Relaxed structures from a DFT study of Os on Al's site at the 1/2⟨110⟩ edge dislocation in Al (Fm-3m)

They can include metastable forms and reference structures, such as a clean host or a free molecule. Learned potentials proposed many of the starting structures, and made any amorphous part.

The defect in the dipole's cell (Al743Os), relaxed in PBEsol with the first 506 atoms held:
744
Lattice="44.2214 0 0 0.0733 27.8419 2.4589 0 0 9.8355" pbc="T T T"
Al 5.705 1.381 0.748
Al 17.616 1.38 0.744
Al 8.663 1.494 0.717
Al 11.652 1.538 0.703
Al 14.649 1.497 0.713
Al 41.128 0.952 0.814
Al 44.054 1.094 0.795
Al 2.763 1.239 0.775
Al 20.571 1.227 0.774
Al 29.549 7.71 0.784
Al 32.38 7.662 0.786
Al 35.214 7.672 0.785
Al 38.047 7.735 0.78
Al 26.724 7.805 0.781
Al 40.875 7.838 0.775
Al 23.913 7.932 0.781
Al 43.688 7.966 0.775
Al 2.254 8.104 0.787
Al 21.132 8.079 0.795
Al 18.395 8.247 0.841
Al 4.997 8.258 0.827
Al 7.69 8.405 0.917
Al 15.707 8.394 0.939
Al 10.361 8.413 1.019
Al 13.035 8.398 1.031
Al 7.086 3.719 1.524
Al 16.238 3.718 1.517
Al 10.112 3.793 1.476
Al 13.195 3.79 1.47
Al 39.597 3.172 1.621
Al 42.499 3.298 1.605
Al 1.188 3.435 1.587
Al 22.164 3.411 1.589
Al 4.118 3.578 1.564
Al 19.221 3.568 1.561
Al 30.992 10.008 1.591
Al 33.796 9.988 1.591
Al 36.602 10.023 1.591
Al 28.193 10.083 1.593
Al 39.405 10.11 1.591
Al 25.406 10.202 1.598
Al 42.198 10.234 1.595
Al 0.751 10.38 1.605
Al 22.637 10.352 1.61
Al 3.505 10.539 1.625
Al 19.889 10.521 1.634
Al 41.995 17.297 1.618
Al 0.529 17.454 1.637
Al 3.306 17.599 1.646
Al 20.097 17.596 1.641
Al 6.101 17.719 1.649
Al 17.312 17.719 1.646
Al 8.904 17.8 1.65
Al 11.71 17.828 1.65
Al 14.514 17.8 1.649
Al 6.241 10.697 1.658
Al 17.155 10.689 1.668
Al 8.977 10.79 1.696
Al 11.7 10.8 1.716
Al 14.421 10.78 1.704
Al 11.655 6.036 2.095
Al 8.524 6.027 2.199
Al 14.783 6.018 2.173
Al 5.454 5.922 2.335
Al 17.883 5.912 2.322
Al 32.364 5.342 2.441
Al 29.497 5.393 2.436
Al 35.23 5.352 2.439
Al 38.097 5.42 2.431
Al 26.625 5.492 2.425
Al 40.967 5.527 2.42
Al 23.745 5.62 2.411
Al 43.842 5.652 2.407
Al 2.512 5.784 2.388
Al 20.845 5.761 2.386
Al 37.968 12.394 2.403
Al 40.745 12.508 2.413
Al 24.095 12.63 2.425
Al 43.51 12.657 2.426
Al 2.047 12.819 2.445
Al 21.346 12.799 2.448
Al 1.468 26.739 2.443
Al 4.394 26.88 2.424
Al 19.069 26.879 2.423
Al 7.321 27.003 2.404
Al 16.133 27.007 2.401
Al 4.802 12.976 2.467
Al 18.598 12.964 2.473
Al 7.563 13.094 2.491
Al 10.326 13.146 2.512
Al 13.083 13.143 2.515
Al 15.841 13.085 2.497
Al 43.249 19.729 2.456
Al 1.818 19.867 2.466
Al 4.633 19.992 2.464
Al 18.784 19.995 2.46
Al 7.463 20.091 2.46
Al 10.297 20.148 2.455
Al 13.13 20.15 2.454
Al 15.961 20.096 2.456
Al 42.76 26.595 2.463
Al 22.045 1.147 3.245
Al 1.297 1.166 3.244
Al 4.233 1.311 3.221
Al 19.095 1.305 3.219
Al 7.181 1.444 3.191
Al 16.135 1.446 3.186
Al 10.153 1.526 3.166
Al 13.155 1.528 3.164
Al 30.964 7.679 3.245
Al 33.797 7.66 3.245
Al 36.631 7.697 3.241
Al 28.135 7.753 3.241
Al 39.463 7.782 3.236
Al 25.316 7.866 3.239
Al 42.284 7.9 3.233
Al 0.865 8.034 3.237
Al 22.517 8.003 3.244
Al 42.077 14.936 3.246
Al 42.591 1.023 3.263
Al 3.632 8.179 3.261
Al 19.757 8.16 3.271
Al 6.349 8.34 3.325
Al 17.047 8.333 3.343
Al 0.611 15.098 3.266
Al 20.027 15.244 3.281
Al 3.373 15.255 3.282
Al 6.145 15.385 3.292
Al 17.263 15.379 3.293
Al 8.927 15.467 3.3
Al 11.709 15.494 3.305
Al 14.488 15.464 3.302
Al 0.233 22.114 3.297
Al 3.112 22.243 3.283
Al 5.983 22.359 3.272
Al 8.851 22.444 3.263
Al 14.583 22.448 3.261
Al 17.453 22.364 3.269
Al 11.717 22.477 3.258
Al 9.027 8.428 3.433
Al 11.697 8.394 3.499
Al 14.37 8.41 3.452
Al 11.652 3.796 3.923
Al 2.65 3.506 4.036
Al 20.697 3.488 4.035
Al 17.735 3.647 4
Al 5.596 3.651 4.005
Al 8.59 3.769 3.958
Al 14.726 3.768 3.95
Al 32.394 9.991 4.05
Al 35.199 9.999 4.049
Al 38.005 10.061 4.05
Al 38.147 3.118 4.088
Al 41.047 3.233 4.072
Al 23.627 3.337 4.059
Al 43.952 3.366 4.055
Al 29.592 10.04 4.051
Al 26.798 10.138 4.054
Al 40.803 10.168 4.051
Al 24.019 10.274 4.062
Al 43.587 10.305 4.057
Al 21.261 10.434 4.079
Al 2.13 10.458 4.072
Al 4.874 10.62 4.099
Al 18.521 10.609 4.109
Al 15.787 10.747 4.146
Al 7.609 10.757 4.136
Al 43.371 17.377 4.088
Al 1.915 17.529 4.102
Al 4.702 17.663 4.107
Al 18.706 17.662 4.103
Al 7.502 17.765 4.108
Al 10.307 17.821 4.109
Al 13.113 17.821 4.108
Al 15.914 17.766 4.107
Al 42.873 24.327 4.119
Al 1.567 24.467 4.101
Al 4.472 24.598 4.084
Al 18.979 24.6 4.082
Al 7.372 24.71 4.068
Al 16.072 24.715 4.065
Al 10.271 24.779 4.057
Al 13.17 24.782 4.056
Al 10.341 10.801 4.169
Al 13.059 10.794 4.173
Al 10.096 6.039 4.586
Al 13.213 6.032 4.57
Al 6.968 5.985 4.738
Al 16.353 5.978 4.715
Al 19.376 5.836 4.822
Al 3.973 5.853 4.828
Al 11.724 27.094 4.846
Al 33.797 5.339 4.899
Al 28.062 5.438 4.89
Al 30.931 5.361 4.898
Al 36.663 5.38 4.894
Al 39.532 5.47 4.885
Al 25.187 5.554 4.878
Al 42.403 5.588 4.873
Al 1.063 5.718 4.858
Al 22.299 5.689 4.859
Al 39.358 12.445 4.867
Al 42.129 12.58 4.878
Al 0.669 12.738 4.894
Al 22.72 12.714 4.894
Al 3.424 12.899 4.914
Al 19.973 12.884 4.919
Al 6.181 13.042 4.938
Al 17.221 13.032 4.944
Al 0.419 19.799 4.922
Al 3.223 19.931 4.925
Al 6.047 20.046 4.921
Al 17.374 20.05 4.917
Al 8.88 20.126 4.916
Al 14.546 20.129 4.914
Al 11.713 20.156 4.913
Al 44.226 26.667 4.911
Al 2.931 26.811 4.892
Al 20.538 26.804 4.893
Al 5.857 26.946 4.872
Al 17.601 26.947 4.871
Al 8.787 27.05 4.854
Al 14.664 27.054 4.852
Al 8.945 13.128 4.961
Al 14.462 13.121 4.967
Al 11.705 13.151 4.976
Al 8.663 1.494 5.635
Al 11.652 1.538 5.621
Al 14.649 1.497 5.631
Al 41.128 0.952 5.732
Al 44.054 1.094 5.713
Al 2.763 1.239 5.692
Al 20.571 1.227 5.692
Al 5.705 1.381 5.666
Al 17.616 1.38 5.662
Al 29.549 7.71 5.702
Al 32.38 7.662 5.704
Al 35.214 7.672 5.702
Al 38.047 7.735 5.698
Al 26.724 7.805 5.698
Al 40.875 7.838 5.693
Al 23.913 7.932 5.698
Al 43.688 7.966 5.693
Al 2.254 8.104 5.704
Al 21.132 8.079 5.712
Al 4.997 8.258 5.745
Al 40.7 14.858 5.694
Al 43.454 15.017 5.716
Al 1.99 15.178 5.734
Al 21.405 15.164 5.73
Al 4.758 15.325 5.746
Al 18.647 15.317 5.747
Al 1.674 22.179 5.749
Al 4.548 22.304 5.736
Al 18.89 22.308 5.734
Al 7.418 22.407 5.726
Al 16.018 22.412 5.723
Al 10.284 22.468 5.719
Al 13.15 22.47 5.718
Al 18.395 8.247 5.759
Al 7.69 8.405 5.835
Al 7.536 15.433 5.756
Al 15.876 15.428 5.757
Al 10.318 15.488 5.762
Al 13.099 15.486 5.763
Al 43.008 22.048 5.767
Al 10.361 8.413 5.937
Al 13.035 8.397 5.948
Al 15.707 8.394 5.856
Al 7.086 3.719 6.442
Al 16.238 3.718 6.435
Al 10.112 3.792 6.393
Al 13.195 3.789 6.388
Al 39.597 3.172 6.539
Al 42.499 3.298 6.522
Al 1.188 3.435 6.505
Al 22.164 3.411 6.507
Al 4.118 3.578 6.481
Al 19.221 3.568 6.479
Al 30.992 10.008 6.509
Al 33.796 9.988 6.508
Al 36.602 10.023 6.508
Al 28.193 10.083 6.511
Al 39.405 10.11 6.509
Al 25.406 10.202 6.516
Al 42.198 10.234 6.512
Al 0.751 10.38 6.522
Al 22.637 10.352 6.528
Al 3.505 10.539 6.543
Al 41.995 17.297 6.536
Al 5.922 24.658 6.534
Al 17.525 24.662 6.532
Al 8.822 24.752 6.52
Al 11.72 24.79 6.514
Al 14.621 24.756 6.518
Al 19.889 10.521 6.552
Al 6.241 10.697 6.576
Al 17.155 10.689 6.586
Al 8.977 10.79 6.614
Al 11.7 10.8 6.634
Al 14.421 10.78 6.622
Al 0.529 17.454 6.555
Al 3.306 17.599 6.564
Al 20.097 17.596 6.559
Al 6.101 17.719 6.567
Al 17.312 17.719 6.564
Al 8.904 17.8 6.567
Al 11.71 17.828 6.567
Al 14.514 17.8 6.566
Al 0.112 24.398 6.568
Al 3.02 24.534 6.551
Al 11.655 6.036 7.013
Al 8.525 6.027 7.116
Al 14.782 6.018 7.09
Al 17.883 5.912 7.24
Al 38.097 5.42 7.349
Al 26.625 5.492 7.343
Al 40.967 5.527 7.338
Al 23.745 5.62 7.328
Al 43.842 5.652 7.325
Al 2.512 5.784 7.306
Al 20.845 5.761 7.304
Al 5.454 5.922 7.253
Al 37.968 12.394 7.321
Al 40.745 12.508 7.331
Al 24.095 12.63 7.343
Al 43.51 12.657 7.344
Al 4.394 26.88 7.342
Al 19.069 26.879 7.341
Al 7.321 27.003 7.321
Al 16.133 27.007 7.319
Al 10.255 27.081 7.307
Al 13.195 27.084 7.307
Al 32.364 5.342 7.358
Al 29.497 5.393 7.354
Al 35.23 5.352 7.356
Al 2.047 12.819 7.362
Al 21.346 12.799 7.365
Al 4.802 12.976 7.385
Al 18.598 12.964 7.391
Al 7.563 13.094 7.408
Al 10.326 13.146 7.43
Al 13.083 13.143 7.433
Al 15.841 13.085 7.415
Al 43.249 19.729 7.374
Al 1.818 19.867 7.383
Al 4.633 19.992 7.382
Al 18.784 19.995 7.377
Al 7.463 20.091 7.377
Al 10.297 20.148 7.373
Al 13.13 20.15 7.372
Al 15.961 20.096 7.374
Al 42.76 26.595 7.38
Al 1.468 26.739 7.361
Al 4.233 1.311 8.139
Al 19.095 1.305 8.136
Al 7.181 1.444 8.108
Al 16.135 1.446 8.104
Al 10.153 1.526 8.083
Al 13.154 1.528 8.081
Al 42.591 1.023 8.18
Al 22.045 1.147 8.163
Al 1.297 1.166 8.161
Al 30.964 7.68 8.162
Al 33.797 7.66 8.162
Al 36.631 7.697 8.159
Al 28.135 7.753 8.158
Al 39.463 7.782 8.153
Al 25.316 7.866 8.156
Al 42.284 7.9 8.15
Al 0.865 8.034 8.155
Al 22.518 8.003 8.161
Al 3.632 8.179 8.178
Al 19.757 8.159 8.188
Al 6.349 8.34 8.242
Al 42.077 14.936 8.164
Al 0.611 15.098 8.184
Al 20.027 15.244 8.198
Al 3.373 15.255 8.199
Al 6.145 15.385 8.21
Al 17.263 15.379 8.211
Al 8.927 15.467 8.218
Al 11.709 15.494 8.223
Al 14.488 15.464 8.22
Al 0.233 22.114 8.215
Al 3.112 22.243 8.201
Al 5.983 22.359 8.19
Al 8.851 22.444 8.18
Al 14.583 22.448 8.178
Al 17.453 22.364 8.187
Al 11.717 22.477 8.176
Al 17.047 8.334 8.26
Al 9.026 8.428 8.35
Al 11.697 8.394 8.416
Al 14.37 8.41 8.369
Al 11.652 3.796 8.841
Al 17.735 3.647 8.917
Al 5.597 3.651 8.922
Al 8.59 3.769 8.875
Al 14.726 3.768 8.867
Al 38.147 3.118 9.005
Al 41.047 3.233 8.989
Al 23.627 3.337 8.976
Al 43.952 3.366 8.972
Al 2.649 3.506 8.953
Al 20.697 3.488 8.953
Al 29.592 10.04 8.968
Al 32.394 9.991 8.967
Al 35.199 9.999 8.967
Al 26.798 10.138 8.971
Al 38.005 10.061 8.967
Al 40.803 10.168 8.969
Al 24.019 10.274 8.979
Al 43.587 10.305 8.975
Al 21.261 10.434 8.996
Al 2.13 10.458 8.99
Al 4.874 10.62 9.017
Al 18.522 10.609 9.026
Al 43.371 17.377 9.005
Al 1.915 17.529 9.019
Al 4.702 17.663 9.024
Al 18.706 17.662 9.021
Al 7.502 17.765 9.025
Al 10.307 17.821 9.026
Al 13.113 17.821 9.025
Al 15.914 17.766 9.024
Al 42.874 24.327 9.037
Al 1.567 24.467 9.018
Al 4.472 24.598 9.001
Al 18.979 24.6 8.999
Al 7.372 24.71 8.985
Al 16.072 24.715 8.983
Al 10.271 24.779 8.975
Al 13.17 24.782 8.974
Al 15.787 10.747 9.063
Al 7.609 10.757 9.053
Al 10.341 10.801 9.086
Al 13.059 10.794 9.09
Al 10.095 6.039 9.503
Al 13.213 6.032 9.488
Al 16.352 5.978 9.631
Al 19.376 5.836 9.739
Al 3.973 5.853 9.745
Al 6.968 5.985 9.654
Al 33.797 5.339 9.816
Al 28.062 5.438 9.807
Al 30.931 5.361 9.815
Al 36.663 5.38 9.811
Al 39.532 5.47 9.802
Al 25.187 5.554 9.795
Al 42.403 5.588 9.79
Al 1.063 5.718 9.775
Al 22.299 5.689 9.777
Al 39.358 12.445 9.784
Al 42.129 12.58 9.795
Al 0.669 12.738 9.811
Al 22.72 12.714 9.812
Al 3.424 12.899 9.832
Al 19.973 12.884 9.837
Al 0.419 19.799 9.839
Al 3.223 19.932 9.842
Al 6.047 20.046 9.838
Al 17.374 20.05 9.834
Al 8.88 20.126 9.833
Al 14.546 20.129 9.831
Al 11.713 20.156 9.83
Al 44.226 26.667 9.828
Al 2.931 26.811 9.81
Al 20.538 26.804 9.81
Al 5.857 26.946 9.79
Al 17.601 26.948 9.788
Al 8.787 27.05 9.771
Al 11.724 27.094 9.764
Al 14.664 27.054 9.77
Al 6.181 13.042 9.855
Al 17.221 13.032 9.861
Al 8.945 13.128 9.878
Al 14.462 13.122 9.884
Al 11.705 13.151 9.893
Al 40.7 14.858 10.611
Al 43.454 15.017 10.633
Al 21.405 15.164 10.648
Al 7.418 22.407 10.643
Al 16.018 22.412 10.64
Al 10.284 22.468 10.636
Al 13.15 22.47 10.635
Al 1.99 15.178 10.651
Al 4.758 15.325 10.664
Al 18.647 15.317 10.664
Al 7.536 15.433 10.673
Al 15.876 15.428 10.674
Al 10.318 15.488 10.68
Al 13.099 15.486 10.681
Al 43.008 22.048 10.684
Al 1.674 22.179 10.666
Al 4.548 22.304 10.654
Al 18.89 22.308 10.651
Al 17.525 24.662 11.449
Al 8.822 24.751 11.437
Al 11.72 24.79 11.431
Al 14.621 24.756 11.435
Al 0.112 24.398 11.485
Al 3.02 24.534 11.468
Al 5.922 24.658 11.452
Al 10.255 27.081 12.225
Al 13.195 27.084 12.224
Al 38.201 0.82 0.84
Al 26.466 0.897 0.835
Al 23.528 1.055 0.802
Al 32.34 0.74 0.874
Al 35.279 0.742 0.862
Al 29.396 0.794 0.868
Al 33.772 17.04 1.519
Al 36.502 17.047 1.538
Al 28.349 17.13 1.546
Al 31.058 17.155 1.526
Al 33.805 3.033 1.649
Al 27.992 3.135 1.637
Al 30.899 3.057 1.648
Al 36.702 3.075 1.64
Al 25.086 3.258 1.615
Al 39.251 17.133 1.583
Al 25.604 17.253 1.574
Al 22.858 17.439 1.615
Al 32.398 19.525 2.118
Al 29.756 19.623 2.139
Al 35.088 19.447 2.172
Al 37.786 19.421 2.319
Al 27.07 19.526 2.3
Al 32.405 12.332 2.388
Al 35.184 12.34 2.392
Al 29.63 12.378 2.393
Al 26.858 12.483 2.405
Al 40.492 19.575 2.418
Al 24.356 19.712 2.413
Al 22.02 26.721 2.446
Al 21.586 19.868 2.452
Al 36.867 26.319 2.533
Al 27.941 26.395 2.529
Al 39.822 26.449 2.491
Al 24.981 26.538 2.486
Al 30.904 26.316 2.579
Al 33.897 26.292 2.56
Al 31.037 14.711 3.165
Al 33.791 14.681 3.172
Al 36.55 14.707 3.194
Al 28.282 14.775 3.191
Al 39.317 14.791 3.222
Al 25.529 14.909 3.222
Al 33.818 0.745 3.329
Al 27.924 0.849 3.315
Al 30.866 0.769 3.338
Al 36.74 0.773 3.31
Al 39.665 0.882 3.284
Al 24.998 0.973 3.28
Al 22.778 15.077 3.254
Al 41.546 21.978 3.321
Al 23.254 22.105 3.309
Al 20.341 22.248 3.282
Al 38.56 21.837 3.404
Al 26.268 21.944 3.364
Al 32.232 21.84 3.535
Al 35.377 21.792 3.541
Al 29.449 21.907 3.503
Al 32.423 17.047 3.976
Al 35.133 17.048 3.974
Al 29.704 17.089 3.986
Al 37.873 17.08 4.019
Al 26.98 17.193 4.012
Al 32.353 3.036 4.11
Al 35.257 3.048 4.106
Al 29.445 3.089 4.104
Al 26.538 3.194 4.087
Al 40.619 17.214 4.062
Al 24.239 17.355 4.052
Al 21.483 17.524 4.089
Al 24.879 24.281 4.134
Al 21.91 24.458 4.106
Al 33.831 24.026 4.245
Al 36.926 24.042 4.184
Al 27.91 24.124 4.183
Al 39.931 24.178 4.152
Al 30.879 24.136 4.379
Al 31.087 19.44 4.64
Al 33.748 19.479 4.589
Al 36.432 19.413 4.699
Al 28.437 19.524 4.68
Al 33.791 12.332 4.85
Al 31.017 12.36 4.849
Al 39.129 19.493 4.835
Al 25.734 19.627 4.823
Al 28.246 12.429 4.858
Al 36.575 12.362 4.856
Al 25.475 12.55 4.872
Al 41.861 19.655 4.9
Al 22.981 19.795 4.893
Al 20.191 19.937 4.916
Al 41.292 26.52 4.935
Al 23.494 26.633 4.927
Al 32.417 26.334 5.049
Al 35.385 26.289 5.001
Al 29.402 26.376 5.034
Al 38.348 26.376 4.971
Al 26.459 26.459 4.969
Al 29.662 14.743 5.635
Al 32.411 14.696 5.627
Al 35.168 14.69 5.638
Al 23.526 1.056 5.721
Al 37.935 14.738 5.664
Al 26.905 14.833 5.662
Al 24.151 14.988 5.692
Al 32.339 0.744 5.798
Al 29.397 0.797 5.791
Al 35.281 0.752 5.784
Al 38.204 0.824 5.758
Al 26.465 0.901 5.759
Al 40.071 21.906 5.81
Al 24.728 22.024 5.792
Al 21.792 22.18 5.752
Al 37.016 21.794 5.929
Al 27.766 21.877 5.906
Al 30.86 21.823 6.049
Al 33.894 21.798 6.041
Al 33.777 17.048 6.436
Al 31.064 17.073 6.446
Al 25.087 3.257 6.534
Al 36.504 17.044 6.454
Al 28.339 17.123 6.459
Al 39.249 17.134 6.5
Al 25.602 17.254 6.49
Al 22.86 17.438 6.531
Al 33.804 3.034 6.57
Al 27.993 3.137 6.556
Al 30.9 3.054 6.57
Al 36.702 3.075 6.558
Al 38.441 24.105 6.632
Al 26.361 24.191 6.627
Al 41.407 24.252 6.591
Al 23.388 24.372 6.582
Al 20.445 24.531 6.55
Al 35.437 24.027 6.68
Al 32.387 24.047 6.798
Al 29.365 24.06 6.776
Al 35.117 19.415 7.1
Al 29.73 19.476 7.134
Al 32.424 19.492 7.09
Al 37.795 19.421 7.233
Al 27.044 19.512 7.222
Al 32.404 12.336 7.307
Al 35.181 12.339 7.309
Al 29.631 12.384 7.311
Al 26.859 12.482 7.321
Al 40.494 19.574 7.335
Al 24.339 19.703 7.324
Al 21.582 19.868 7.367
Al 36.873 26.333 7.449
Al 39.822 26.446 7.412
Al 24.981 26.545 7.406
Al 22.02 26.719 7.368
Al 30.904 26.333 7.491
Al 33.91 26.31 7.48
Al 27.934 26.399 7.46
Al 31.037 14.703 8.088
Al 33.785 14.688 8.088
Al 36.553 14.699 8.108
Al 28.285 14.778 8.105
Al 39.319 14.789 8.14
Al 25.522 14.893 8.135
Al 27.935 0.839 8.232
Al 36.746 0.78 8.234
Al 39.667 0.883 8.203
Al 24.994 0.976 8.2
Al 22.775 15.072 8.17
Al 41.548 21.977 8.241
Al 23.257 22.103 8.224
Al 20.34 22.248 8.202
Al 30.864 0.739 8.252
Al 33.808 0.734 8.251
Al 38.564 21.838 8.315
Al 26.284 21.916 8.328
Al 35.375 21.768 8.504
Al 29.421 21.809 8.578
Al 32.376 21.827 8.594
Al 35.138 17.023 8.898
Al 26.96 17.149 8.931
Al 29.709 17.086 8.912
Al 32.41 17.055 8.9
Al 37.879 17.072 8.936
Al 32.348 3.033 9.029
Al 35.252 3.045 9.023
Al 29.45 3.087 9.022
Al 26.542 3.191 9.003
Al 40.621 17.213 8.977
Al 24.225 17.339 8.972
Al 21.478 17.52 9.005
Al 21.912 24.455 9.022
Al 36.932 24.039 9.121
Al 27.839 24.119 9.128
Al 39.931 24.176 9.065
Al 24.883 24.272 9.062
Al 30.893 24.036 9.231
Al 33.955 24.076 9.168
Al 33.791 19.399 9.528
Al 28.351 19.406 9.61
Al 36.461 19.397 9.627
Al 31.063 19.581 9.56
Al 25.681 19.597 9.744
Al 33.79 12.336 9.766
Al 28.247 12.431 9.774
Al 31.017 12.35 9.768
Al 36.574 12.361 9.775
Al 25.477 12.549 9.79
Al 39.139 19.492 9.754
Al 41.866 19.655 9.818
Al 22.963 19.789 9.814
Al 20.185 19.937 9.834
Al 23.504 26.629 9.842
Al 29.422 26.326 9.933
Al 32.403 26.291 9.945
Al 35.403 26.313 9.935
Al 38.343 26.376 9.888
Al 26.459 26.463 9.893
Al 41.292 26.519 9.852
Al 32.405 14.703 10.548
Al 29.666 14.749 10.559
Al 35.164 14.689 10.556
Al 37.932 14.74 10.587
Al 26.907 14.834 10.584
Al 24.151 14.985 10.616
Al 40.073 21.907 10.727
Al 24.733 22.018 10.71
Al 21.791 22.179 10.67
Al 27.962 21.839 10.867
Al 37.017 21.794 10.858
Os 30.935 21.907 10.925
Al 33.756 21.788 10.951
Al 26.412 24.164 11.542
Al 41.403 24.252 11.509
Al 23.388 24.373 11.497
Al 20.446 24.53 11.469
Al 29.459 24.045 11.602
Al 32.327 24.033 11.642
Al 35.373 23.999 11.607
Al 38.445 24.107 11.551
